Task: estimate the hybrid DFT (HSE06) result for a neutral vacant nickel site (Vac_Ni) in CaNi2SiAs (space group I4mm, No. 107) (25-atom simulation cell, with respect to the elemental phases) (remark: doubtful: it includes the strain energy of another functional's geometry).
Answer: formation enthalpy 1.26 eV

Task: estimate the DFT (r2SCAN) result for neutral vanadium on the nickel site (site 3 of 3) in V3Ni5 (space group Pbam, No. 55) (32 atoms/cell).
Answer: mean outward displacement of first-shell atoms from the defect site 0.034 angstrom and maximum change in position of a host atom 0.123 angstrom

Q: What does DFT (PBEsol) give for Ca2Au3Zn6 (10-10) (space group P-62m, No. 189) (19.8 Å thick layer)?
A: The γ_surf is 1.02 J/m^2.

Q: What does HSEsol give for a thin film exposing the (110) face of YAg2In (≈10-Å-thick layer)?
A: The mean density of states in a window of roughly ±0.2 eV centred on EF is 0.431 states/eV per atom.

Task: estimate the PET-MAD-S 1.6 (machine-learned potential) result for P substituting for N in TiWN (space group I41md) (1 in 10).
Answer: substitutional energy 3.74 eV

Task: estimate the TM result for GaAlNAs (110) (space group P2221, No. 17) (3.6 Å thick layer).
Answer: electron affinity χ 3.24 eV

Task: estimate the MS-B86bl result for neutral gold on the gallium site (Au_Ga) (4-fold site) in CaAuZnGa2 (space group Imm2, No. 44) (25-atom simulation cell, with respect to the elemental phases) (remark: doubtful: it includes the strain energy of another functional's geometry).
Answer: formation enthalpy -0.01 eV

Q: What does PET-MAD-S 1.6 (machine-learned potential) give for a neutral vacant barium site (Vac_Ba) in LiBa2PtO6 (space group Fm-3m, No. 225) (40-atom simulation cell, with respect to the elemental phases)?
A: The formation enthalpy is 9.86 eV.

Q: What does hybrid DFT (HSE06) give for LaSeO3F (space group P-1, No. 2)?
A: The calculated lowest direct bandgap is 5.927 eV.

Task: estimate the DFT (PBEsol) result for MgCd2ZnS4 (11-20) (space group R3m, No. 160) (10.0 Å thick layer).
Answer: IP 6.07 eV

Q: What does DFT (PBEsol) give for substitutional tantalum on the calcium site (Ta_Ca) (next to 6 Ge) in CaInGe (space group P63/mmc, No. 194) (1 out of 12)?
A: The mean density of states in a window of roughly ±0.4 eV centred on EF is 0.321 states/eV per atom.

Task: estimate the DFT (r2SCAN) result for substitutional chlorine on the sulfur site (Cl_S) (5-fold site) in Ba2SiO2S2 (space group P21/m, No. 11) (1 out of 8).
Answer: total spin magnetic moment of the cell 1 μB and largest atomic spin magnetic moment 0.104 μB

Task: estimate the DFT (r2SCAN) result for RuCo2NiAl4 (space group P4/mmm).
Answer: mean density of states in a window of roughly ±0.4 eV centred on EF 0.359 states/eV per atom, near-EF spin polarization 5.81 % and largest atomic spin magnetic moment 0.614 μB

Q: What does hybrid DFT (HSE06) give for alpha-cristobalite beryllium difluoride?
A: The cell length a is 4.843 angstrom and the lattice parameter c is 6.687 angstrom.

Q: What does DFT-LDA give for substitutional chlorine on the selenium site (Cl_Se) (site 3 of 7) in ordered GaTe0.125Se0.875 (space group P1, No. 1) (1 out of 14) (remark: doubtful: the moment doesn't fit the electron count, so bands are partly filled on this k-mesh)?
A: The total spin magnetic moment of the cell is 0.548 μB and the largest atomic spin magnetic moment is 0.061 μB.

Q: What does DFT (PBEsol) give for NbCo2B2 (space group Cmc21, No. 36)?
A: The mean density of states in a window of roughly ±0.2 eV centred on EF is 0.721 states/eV per atom.

Q: What does hybrid DFT (HSE06) give for the (0001) surface of Zn4Al3 (space group P63/m) (6.9 Å film) (remark: doubtful: it includes the strain energy of another functional's geometry)?
A: The γ_surf is 0.52 J/m^2.

Task: estimate the LAK result for ordered HgSe0.5Te0.5 (100) (space group Pmn21, No. 31) (6.7 Å thick layer).
Answer: electron affinity χ 4.30 eV

Q: What does DFT (r2SCAN) give for In3Ga2PSb4 (space group R3m, No. 160)?
A: The volume is 30.9 Å^3/atom.

Q: What does BEEF-vdW give for Y4ZnGa3 (100) (space group Imm2, No. 44) (4.0 Å thick layer)?
A: The mean density of states in a window of roughly ±0.2 eV centred on EF is 1.063 states/eV per atom.

Q: What does DFT-LDA give for a neutral vacant zinc site (Vac_Zn) in TiCoNiZn (space group F-43m, No. 216) (32 atoms/cell)?
A: The mean density of states in a window of roughly ±0.4 eV centred on EF is 0.741 states/eV per atom.

Q: What does DFT (PBEsol) give for ordered TlCl0.6Br0.4 (space group C2/m, No. 12)?
A: The lowest optical phonon frequency at Γ (imaginary shown as negative) is 20.37 1/cm.

Q: What does DFT (r2SCAN) give for Ti6C5 (space group C2/m, No. 12)?
A: The mean density of states in a window of roughly ±0.4 eV centred on EF is 0.281 states/eV per atom.

Q: What does HSE06+D3(BJ) give for substitutional bromine on the selenium site (Br_Se) (site 2 of 6) in In5Ga3Se6S2 (space group P3m1, No. 156) (x_Br = 4.17%) (remark: doubtful)?
A: The calculated max. energy gap near EF is 0.646 eV.

Q: What does PBEsol+DMFT give for Pt substituting for Ru in RuAl5 (space group I4/mcm) (1 in 8)?
A: The maximum dynamically screened moment of a d shell in the paramagnetic state is 0.056 μB and the highest instantaneous on-site magnetic moment of the d electrons is 1.358 μB.

Task: estimate the DFT (r2SCAN) result for substitutional phosphorus on the nitrogen site (P_N) (next to 3 Cr and 3 Ti) in CrTi2ZrN4 (space group R3m, No. 160) (1 out of 16).
Answer: mean density of states in a window of roughly ±0.4 eV centred on EF 0.327 states/eV per atom, near-EF spin polarization -7.62 %, total spin magnetic moment of the cell 9.548 μB and largest atomic spin magnetic moment 2.493 μB

Task: estimate the PET-OMat-S (machine-learned potential) result for Pb2SnS2Te (10-10) (space group P-3m1, No. 164) (3.7 Å thick layer) (remark: doubtful: the cell's symmetry or starting geometry may have kept it from a lower structure).
Answer: γ_surf 0.36 J/m^2

Task: estimate the PET-OMat-S (machine-learned potential) result for Cu2CdSiSe3Te (010) (space group Cm, No. 8) (8.2 Å thick layer).
Answer: γ_surf 0.36 J/m^2

Task: estimate the DFT (r2SCAN) result for In4NPAs2 (space group Pm).
Answer: calculated ε(lowest unoccupied) − ε(highest occupied) 0.000 eV

Task: estimate the DFT (PBEsol) result for neutral aluminum on the platinum site (Al_Pt) (next to 6 Al and 2 Cu) in Pt2CuAl3 (space group P-4m2, No. 115) (24 atoms/cell).
Answer: mean density of states in a window of roughly ±0.4 eV centred on EF 0.401 states/eV per atom

Task: estimate the DFT (PBEsol) result for Zr4HfTaMo2C8 (space group C2/m, No. 12).
Answer: formation energy from the elements -0.70 eV per atom

Task: estimate the hybrid DFT (HSE06) result for substitutional tin on the arsenic site (Sn_As) (site 2 of 2) in ordered InAs0.75Sb0.25 (space group Pmm2, No. 25) (1 out of 12).
Answer: calculated ε(lowest unoccupied) − ε(highest occupied) 0.000 eV